First-principles data

At the ωB97X-D3(BJ) level, the reactant complex of the gas-phase protolysis MoOCl3 + (CH3)3CNH2 → MoO((CH3)3CNH)Cl2 + HCl (doublet) shows a Mo–Cl distance (bond broken in the reaction) of 2.32 Å, a Mo-Cl MBO (bond broken on reaction) of 0.94, a H–N distance (bond broken in the reaction) of 1.02 Å, a H-N MBO (bond broken on reaction) of 0.94, a distance between the Mo and N atoms that become bonded in the reaction of 2.23 Å and a Mayer bond order of the Mo–N bond formed in the reaction of 0.48.

At the ωB97X-D3(BJ) level, an intermediate of the gas-phase ligand exchange MoOCl3 + Al(N(CH3)2)3 → MoO(N(CH3)2)Cl2 + Al(N(CH3)2)2Cl (doublet, old and new bonds simultaneously present) shows a Mo–Cl distance (bond broken in the reaction) of 2.47 Å, a Mo-Cl MBO (bond broken on reaction) of 0.68, an Al–N distance (bond broken in the reaction) of 1.96 Å, an Al-N MBO (bond broken on reaction) of 0.57, a distance between the Mo and N atoms that become bonded in the reaction of 2.11 Å and a Mayer bond order of the Mo–N bond formed in the reaction of 0.65.

According to ωB97X-D3(BJ), an intermediate in the insertion reaction MoO2Cl2 + GeH2 → MoO2(GeH2Cl)Cl in the gas phase (total spin 0, having both the existing and the new bonds) has a Mo–Cl distance (bond broken in the reaction) of 2.60 Å, a Mo-Cl MBO (bond broken on reaction) of 0.48, a distance between the Mo and Ge atoms that become bonded in the reaction of 2.54 Å, a Mayer bond order of the Mo–Ge bond formed in the reaction of 0.85, a distance between the Ge and Cl atoms that become bonded in the reaction of 2.26 Å and a Mayer bond order of the Ge–Cl bond formed in the reaction of 0.72.